the MgAlSi (001) surface (Pnma) was studied in PET-MAD, on a structure that it relaxed and DFT didn't, where its Cl adsorption energy from a machine-learned potential (structure relaxed with the same potential) equals -1.82 eV.